Simulation summary

RbBa2TaO5 in Immm (+1.6% biaxial strain in the (010) plane) was studied in DFT (PBEsol), where its total energy per atom referenced to zero strain equals 5.621 meV per atom and its half-trace of the in-plane stress tensor (compression negative) equals 3.165 GPa.
2H-SnS$_2$ in P$\bar{3}$m1, #164 (sheared by +1.5% between the [0001] and [11$\bar{2}$0] axes) was studied in rVV10, where its total energy per atom referenced to zero strain equals 0.168 meV per atom and its shear stress equals 0.152 GPa.
Within PET-MAD-S 1.6 (machine-learned potential), t-ZrO$_2$ ((100) biaxial strain, ε = +2%) is found to have a total energy per atom referenced to zero strain of 7.714 meV per atom and a half-trace of the in-plane stress tensor (compression negative) of 5.177 GPa.
δ-Pd2Al3 in P-3m1 (+2% biaxial strain in the (11-20) plane, other dimensions held) was studied in PET-OMat-S (machine-learned potential), where its total energy per atom referenced to zero strain equals 11.35 meV per atom and its half-trace of the in-plane stress tensor (compression negative) equals 5.348 GPa.
monoclinic WCa$_3$O$_6$ in P2$_1$/c, #14 (sheared by +2.25% between the [100] and [010] axes) was studied in DFT (r2SCAN), where its total energy per atom referenced to zero strain equals 1.477 meV per atom and its shear stress equals 1.637 GPa.
trigonal ZrHfO in P3m1, #156 (sheared by +2.4% between the [0001] and [1$\bar{1}$00] axes) was studied in MACE-MPA-0 (machine-learned potential), where its total energy per atom referenced to zero strain equals 2.146 meV per atom and its shear stress equals 1.794 GPa.
trigonal AlInWO6 in P312 (+2% biaxial strain parallel to (10-10), zero out-of-plane strain) was studied in PET-OMat-S (machine-learned potential), where its total energy per atom referenced to zero strain equals 12.58 meV per atom and its half-trace of the in-plane stress tensor (compression negative) equals 8.788 GPa.
Within DFT (r2SCAN), FeSi-type RuGe (-3% [001] uniaxial strain, lateral dimensions fixed) is found to have a total energy per atom referenced to zero strain of 11.67 meV per atom and an applied uniaxial stress (σ > 0 for tension) of -9.278 GPa.
Within MACE-MPA-0 (machine-learned potential), rhombohedral NiB$_4$ in R$\bar{3}$m, #166 ((0001) biaxial strain, ε = -1%) is found to have a total energy per atom referenced to zero strain of 1.686 meV per atom and a half-trace of the in-plane stress tensor (compression negative) of -3.665 GPa.
Within PET-MAD-S 1.6 (machine-learned potential), trigonal Zn$_3$S$_2$Te in P3m1, #156 ((0001) biaxial strain, ε$_∥$ = -1.5%, ε$_⊥$ = 0) is found to have a total energy per atom referenced to zero strain of 4.917 meV per atom and a half-trace of the in-plane stress tensor (compression negative) of -2.418 GPa.
rutile TiO2 in P42/mnm (+1.8% shear strain between [110] and [001]) was studied in SCAN+rVV10, where its total energy per atom referenced to zero strain equals 1.426 meV per atom and its shear stress equals 2.378 GPa.
Within DFT (PBEsol), Cu2Al2SeS3 in C2 (+1% uniaxial strain along [010]) is found to have a total energy per atom referenced to zero strain of 0.357 meV per atom and an applied uniaxial stress (σ > 0 for tension) of 0.615 GPa.
Within r2SCAN+SOC, monoclinic MoHgO$_4$ in C2/c, #15 ((100) biaxial strain, ε = +1.2%) is found to have a total energy per atom referenced to zero strain of 1.023 meV per atom and a half-trace of the in-plane stress tensor (compression negative) of 0.968 GPa.
Within DFT (PBEsol), cubic Cu$_3$N in Pm$\bar{3}$m, #221 ((001) biaxial strain, ε$_∥$ = +2.25%, ε$_⊥$ = 0) is found to have a total energy per atom referenced to zero strain of 13.24 meV per atom and a half-trace of the in-plane stress tensor (compression negative) of 6.652 GPa.
rhombohedral ZnCdTe$_2$ in R3m, #160 (sheared by +2.25% between the [1$\bar{1}$00] and [0001] axes) was studied in DFT (r2SCAN), where its total energy per atom referenced to zero strain equals 0.741 meV per atom and its shear stress equals 0.351 GPa.
orthorhombic ZnCdSSe in Pmm2, #25 ((001) biaxial strain, ε = -1.2%) was studied in MACE-MPA-0 (machine-learned potential), where its total energy per atom referenced to zero strain equals 1.224 meV per atom and its half-trace of the in-plane stress tensor (compression negative) equals -0.670 GPa.